First-principles data

amorphous InGaZnO4 (cooled at 3 K/ps), O atom (bonded to 1 In and 2 Ga at 1.82 to 2.13 Å), defect-free, quenched sample 6 by r2SCAN (remark: such values missed their lab check; a learned potential made the glass) -> C_Q(¹⁷O) 5.96 MHz, electric field gradient asymmetry parameter 0.11
amorphous In-Ga-Zn oxide (In:Ga:Zn = 1:4:1), O atom (bonded to 3 Ga; 2.81 Å from the defect) at an O vacancy (charge +2; the missing O was bonded to 2 Ga and 1 Zn; nearest metals Ga at 2.3 Å, Zn at 2.4 Å, Ga at 2.6 Å, Ga at 3.5 Å and Ga at 3.6 Å) by LAK on r2SCAN geometries (remark: such values missed their lab check; a learned potential made the glass) -> C_Q(¹⁷O) 4.55 MHz
a-InGaZnO (In:Ga:Zn = 2:1:2), O atom (bonded to 3 In and 1 Zn; 3.47 Å from the defect) at an O vacancy (charge 0; the missing O was bonded to 1 Ga and 3 Zn; nearest metals Zn at 1.2 Å, Ga at 1.9 Å, Zn at 2.3 Å, Zn at 2.6 Å and Zn at 3.6 Å) by HSE06 on r2SCAN geometries (remark: such values missed their lab check; a learned potential made the glass) -> C_Q(¹⁷O) -2.18 MHz
amorphous In-Zn mixed oxide with a molar In-to-Zn ratio of 2:1, O atom (bonded to 4 In at 2.05 to 2.23 Å), defect-free quenched configuration #5 by HSE06 on r2SCAN geometries (remark: such values missed their lab check; a learned potential made the glass) -> C_Q(¹⁷O) -2.01 MHz
amorphous In-Ga-Zn oxide (In:Ga:Zn = 1:3:2), O atom (bonded to 1 In and 2 Ga; 3.54 Å from the defect) at interstitial H (charge -1; as a hydroxyl; nearest metals Ga at 2.4 Å, Zn at 2.4 Å, In at 2.7 Å, Ga at 3.0 Å and Ga at 3.0 Å) by HSE06 on r2SCAN geometries (remark: such values missed their lab check; a learned potential made the glass; metals trap two of the electrons, and in HSE06 such forms are almost never as stable as charge +1; the sign means little, as η is near 1) -> C_Q(¹⁷O) 4.25 MHz
amorphous In-Ga-Zn oxide (In:Ga:Zn = 3:2:1), O atom (bonded to 3 In and 1 Zn at 1.97 to 2.39 Å), defect-free, quenched sample 8 by HSE06 on r2SCAN geometries (remark: such values missed their lab check; a learned potential made the glass; the sign means little, as η is near 1) -> C_Q(¹⁷O) -2.10 MHz
amorphous Ga-Zn mixed oxide with a molar Ga-to-Zn ratio of 1:2, O atom (bonded to 3 Zn at 1.86 to 1.91 Å), defect-free quenched configuration #5 by HSE06 on r2SCAN geometries (remark: such values missed their lab check; a learned potential made the glass) -> C_Q(¹⁷O) 4.79 MHz
In₂O₃ in the amorphous state, O atom (bonded to 4 In at 2.10 to 2.53 Å), defect-free quenched configuration #6 by r2SCAN (remark: such values missed their lab check; a learned potential made the glass) -> C_Q(¹⁷O) 1.29 MHz, electric field gradient asymmetry parameter 0.68
a-InGaZnO (In:Ga:Zn = 5:1:6), O atom (bonded to 3 In and 1 Zn; 3.06 Å from the defect) at an O vacancy holding one H (charge -1; as H on metal; the missing O was bonded to 2 In and 2 Zn; nearest metals Zn at 1.8 Å, In at 1.9 Å, In at 1.9 Å, Zn at 2.5 Å and Zn at 3.1 Å) by r2SCAN (remark: such values missed their lab check; a learned potential made the glass; the structure isn't a minimum in HSE06; metals trap two of the electrons, and in HSE06 such forms are almost never as stable as charge +1) -> C_Q(¹⁷O) -2.00 MHz, electric field gradient asymmetry parameter 0.46
amorphous In-Ga-Zn oxide (In:Ga:Zn = 2:1:3), O atom (bonded to 2 In and 1 Zn at 2.02 to 2.23 Å), defect-free, quenched sample 4 by HSE06 on r2SCAN geometries (remark: such values missed their lab check; a learned potential made the glass) -> C_Q(¹⁷O) 4.61 MHz
amorphous In-Ga mixed oxide with a molar In-to-Ga ratio of 1:1, O atom (neighbours Ga at 1.84 Å (which has 4 O), In at 2.09 Å (4 O), In at 2.15 Å (6 O); 3.58 Å from the defect) at an O vacancy holding one H (charge -1; as H on metal; the missing O was bonded to 4 In; nearest metals In at 2.0 Å, In at 2.1 Å, In at 2.3 Å, In at 2.4 Å and In at 3.8 Å) by HSE06 on r2SCAN geometries (remark: such values missed their lab check; a learned potential made the glass; it may ionize in a larger cell; metals trap two of the electrons, and in HSE06 such forms are almost never as stable as charge +1) -> C_Q(¹⁷O) 4.45 MHz, electric field gradient asymmetry parameter 0.40
amorphous In-Ga oxide (In:Ga = 3:1), O atom (bonded to 3 In at 2.06 to 2.09 Å) (the lower in coupling of 2 such), defect-free, quenched sample 7 by HSE06 on r2SCAN geometries (remark: such values missed their lab check; a learned potential made the glass) -> C_Q(¹⁷O) 3.85 MHz
a-InGaZnO (In:Ga:Zn = 5:1:3), O atom (neighbours Zn at 2.02 Å (which has 4 O), In at 2.04 Å (4 O), Zn at 2.13 Å (4 O), In at 2.23 Å (6 O); 2.51 Å from the defect) at an O vacancy (charge +2; the missing O was bonded to 2 In and 2 Zn; nearest metals In at 2.1 Å, Zn at 2.2 Å, In at 2.6 Å, Zn at 2.8 Å and In at 3.4 Å) by LAK on r2SCAN geometries (remark: such values missed their lab check; a learned potential made the glass) -> C_Q(¹⁷O) 3.37 MHz, electric field gradient asymmetry parameter 0.39
amorphous In-Ga mixed oxide with a molar In-to-Ga ratio of 1:5, O atom (bonded to 1 In and 2 Ga; 3.08 Å from the defect) at an O vacancy (charge +2; the missing O was bonded to 1 In and 2 Ga; nearest metals Ga at 2.1 Å, In at 2.3 Å, Ga at 3.1 Å, Ga at 3.5 Å and In at 3.6 Å) by r2SCAN (remark: such values missed their lab check; a learned potential made the glass) -> C_Q(¹⁷O) 5.98 MHz, electric field gradient asymmetry parameter 0.52
a-InGaZnO (In:Ga:Zn = 1:2:1), O atom (neighbours Ga at 1.82 Å (which has 4 O), Ga at 1.86 Å (4 O), Zn at 2.05 Å (4 O); 2.8 Å from the defect) at an O vacancy with one H 3.3 Å away (charge -1; as H on metal; the missing O was bonded to 2 Ga and 1 Zn; the metals nearest to the vacant site are In at 1.5 Å, Ga at 1.8 Å, Zn at 2.1 Å, In at 3.2 Å and Ga at 3.3 Å) by HSE06 on r2SCAN geometries (remark: such values missed their lab check; a learned potential made the glass; metals trap two of the electrons, and in HSE06 such forms are almost never as stable as charge +1) -> C_Q(¹⁷O) 6.14 MHz, electric field gradient asymmetry parameter 0.21
amorphous In-Zn mixed oxide with a molar In-to-Zn ratio of 5:1, O atom (bonded to 3 In; 3.91 Å from the defect) at interstitial H (charge -1; as H on metal; nearest metals In at 1.8 Å, In at 2.2 Å, In at 2.8 Å, In at 3.0 Å and In at 3.3 Å) by HSE06 on r2SCAN geometries (remark: such values missed their lab check; a learned potential made the glass; the structure isn't a minimum in HSE06; usually not the lowest form at this charge) -> C_Q(¹⁷O) 5.15 MHz
a-InGaZnO (In:Ga:Zn = 1:3:6), O atom (bonded to 4 Zn at 1.95 to 2.09 Å), defect-free quenched configuration #5 by r2SCAN (remark: such values missed their lab check; a learned potential made the glass) -> C_Q(¹⁷O) 1.77 MHz, electric field gradient asymmetry parameter 0.63
a-InGaZnO (In:Ga:Zn = 2:3:1), O atom (bonded to 2 In and 1 Ga; 2.88 Å from the defect) at interstitial H (charge -1; as H on metal; nearest metals In at 1.8 Å, In at 2.1 Å, Ga at 2.7 Å, Ga at 2.8 Å and In at 3.2 Å) by LAK on r2SCAN geometries (remark: such values missed their lab check; a learned potential made the glass; the structure isn't a minimum in HSE06; usually not the lowest form at this charge; includes a lasting rearrangement of the glass) -> C_Q(¹⁷O) 4.61 MHz
amorphous In-Ga mixed oxide with a molar In-to-Ga ratio of 1:2, O atom (bonded to 1 In and 2 Ga; 3.41 Å from the defect) at interstitial H (charge -1; as a hydroxyl; nearest metals Ga at 2.4 Å, Ga at 2.6 Å, In at 2.6 Å, Ga at 2.7 Å and In at 3.0 Å) by HSE06 on r2SCAN geometries (remark: such values missed their lab check; a learned potential made the glass; metals trap two of the electrons, and in HSE06 such forms are almost never as stable as charge +1) -> C_Q(¹⁷O) 2.54 MHz
a-InGaZnO (In:Ga:Zn = 4:1:1), O atom (bonded to 3 In and 1 Ga; 2.73 Å from the defect) at an O vacancy holding one H (charge -1; as H on metal; the missing O was bonded to 2 In, 1 Ga and 1 Zn; nearest metals Zn at 2.0 Å, In at 2.2 Å, In at 2.3 Å, Ga at 2.5 Å and Ga at 3.3 Å) by r2SCAN (remark: such values missed their lab check; a learned potential made the glass; it may ionize in a larger cell; metals trap two of the electrons, and in HSE06 such forms are almost never as stable as charge +1) -> C_Q(¹⁷O) 2.56 MHz, electric field gradient asymmetry parameter 0.50
amorphous Ga2O3, O atom (bonded to 4 Ga at 1.91 to 2.23 Å), defect-free, quenched sample 8 by r2SCAN (remark: such values missed their lab check; a learned potential made the glass) -> C_Q(¹⁷O) 2.23 MHz, electric field gradient asymmetry parameter 0.71
a-InGaZnO (In:Ga:Zn = 3:1:1), O atom (bonded to 3 In and 1 Zn at 1.95 to 2.28 Å), defect-free quenched configuration #6 by HSE06 on r2SCAN geometries (remark: such values missed their lab check; a learned potential made the glass) -> C_Q(¹⁷O) 2.35 MHz
a-InGaZnO (In:Ga:Zn = 10:1:1), O atom (bonded to 3 In and 1 Ga; 2.38 Å from the defect) at interstitial H (charge -1; as a hydroxyl; nearest metals In at 2.5 Å, In at 2.6 Å, In at 2.7 Å, In at 2.7 Å and In at 3.0 Å) by LAK on r2SCAN geometries (remark: such values missed their lab check; a learned potential made the glass; it may ionize in a larger cell; metals trap two of the electrons, and in HSE06 such forms are almost never as stable as charge +1; includes a lasting rearrangement of the glass) -> C_Q(¹⁷O) -2.45 MHz
amorphous Ga-Zn mixed oxide with a molar Ga-to-Zn ratio of 5:1, O atom (bonded to 2 Ga and 1 Zn at 1.82 to 2.06 Å) (the lower in coupling of 2 such), defect-free quenched configuration #4 by r2SCAN (remark: such values missed their lab check; a learned potential made the glass) -> C_Q(¹⁷O) -3.39 MHz, electric field gradient asymmetry parameter 0.43